DFT results

Formula & System & Functional & Remark & Log10 of the rate constant in cm³ molecule⁻¹ s⁻¹ (100 °C, high-pressure limit) & Log10 of the rate constant in cm³ molecule⁻¹ s⁻¹ (200 °C, high-pressure limit) & Log10 of the rate constant in cm³ molecule⁻¹ s⁻¹ (300 °C, high-pressure limit) & Log10 of the rate constant in cm³ molecule⁻¹ s⁻¹ (400 °C, high-pressure limit) \\
\hline
the gas-phase protolysis TiCl4 + CH3CH2OH → Ti(CH3CH2O)Cl3 + HCl & - & transition-state theory with Eckart tunneling on r²SCAN-D4//ωB97X-D3(BJ) & the same calculation in ωB97M-V missed its lab check on rates & -15.0 & -14.8 & -14.7 & -14.6 \\
the gas-phase oxidative addition Ir(hfac)(CO)2 + Si2H6 → Ir(SiH3)2(hfac)(CO)2 & hfac: hexafluoroacetylacetonate & transition-state theory with Eckart tunneling on PW6B95-D3(BJ)//ωB97X-D3(BJ) & the same calculation in ωB97M-V missed its lab check on rates; may be far slower at low pressure & -25.6 & -23.3 & -21.8 & -20.8 \\